First-principles data

- SiH₃Cl adsorbed on the Mo (111) facet: rev-vdW-DF2 (remark: some starts fell apart, so it may be short-lived) ΔZPE of adsorption -0.07 eV, Bader charge on the adsorbate (net) -0.80 e, ΔWF on adsorption, 1.2 nm² per adsorbate 0.26 eV, maximum harmonic vibrational wavenumber of the adsorbate 2112 cm⁻¹